DFT results

crystal, symmetry, system, method, result
SrNiZnAl2, I4mm, -, r²SCAN-L, N(E) within ~0.2 eV of EF 0.607 states/eV per atom
W2Au3Zn, P4/mmm, -, MVS, N(E) within ~0.2 eV of EF 0.619 states/eV per atom
kotulskite (palladium monotelluride), #194, "[0001] axis strained by -2.25%, remaining dimensions unchanged", DFT-PBEsol, N(E) within ~0.2 eV of EF 0.501 states/eV per atom; ⟨vF⟩ 5.987 10⁵ m/s; E_strain 6.075 meV atom⁻¹; uniaxial stress (tension positive) -4.293 GPa
SnTiS3Se, #6, -, DFT (LDA), N(E) within ~0.2 eV of EF 0.296 states/eV per atom